Simulation summary

- hexagonal Nb3Ir3Ge2Si (space group No. 189): DFT-PBEsol ΔEf -0.61 eV/atom
- cubic CdIn7 (space group No. 225): GAM cell volume per atom 27.0 Å³ per atom
- hexagonal NbW3Se6Te2 (space group No. 187), +1.6% [1-100] uniaxial strain: DFT (LDA) theoretical band-gap energy 0.00 eV
- HgMg4Se2Te3 (space group R3m), +0.8% uniaxial strain along [11-20]: DFT-HSE06 theoretical band-gap energy 1.53 eV
- hexagonal Li3Sb (space group P63/mmc), +3.6% biaxial strain in the (0001) plane, other dimensions held: PBE0@PBE theoretical band-gap energy 1.70 eV [observed: unstrained Li3Sb (α, Na3As type, P63/mmc): band gap 1.0 eV (thermal gap, approximate)]
- tetragonal ScMnPt2 (space group No. 123), (001) in-plane biaxial strain of -1.2%: DFT-PBEsol a-axis length 4.013 Å, c 3.768 Å, mass per unit volume 13.41 g/cm^3, mean NN distance 2.752 Å, shortest Mn nearest-neighbour distance 2.752 Å, longest Mn bond length in the first coordination shell 2.837 Å
- Mn2Fe2PdPt5Ni6 (space group Fmm2): BEEF-vdW net spin moment 1.23 μB per atom
- CI3F3Si (space group C2/m): DFT (LDA) theoretical lowest direct bandgap 2.908 eV
- CrMn2Ni (space group Fm-3m): DFT-PBEsol (remark: doubtful) lowest Γ-point phonon frequency excluding acoustic modes (imaginary reported as negative) 225.7 cm⁻¹
- trigonal Pd4In3Sn2Sb (space group No. 156): SevenNet-l3i5 (machine-learned potential) Voigt–Reuss–Hill shear modulus 13.53 GPa, E_VRH 38.43 GPa, C11 91.96 GPa, C12 73.33 GPa, C13 71.75 GPa, C33 109.1 GPa
- Fe5CoPd4 (space group Cmmm): DFT-PBEsol cell volume per atom 12.7 Å³ per atom
- hexagonal Na3Ba3As2Bi (space group No. 189): DFT-r2SCAN directionally averaged hole effective mass (harmonic mean) 0.310 m₀